{"compound": "CuGeAs2", "space_group": "I-42d", "method": "DFT (r2SCAN)", "copper 3d density of states at the Fermi energy per eV per copper atom": 0.39, "germanium 4s density of states at the Fermi energy per eV per germanium atom": 0.023, "germanium 4p density of states at the Fermi energy per eV per germanium atom": 0.15, "arsenic 4s density of states at the Fermi energy per eV per arsenic atom": 0.025, "arsenic 4p density of states at the Fermi energy per eV per arsenic atom": 0.68}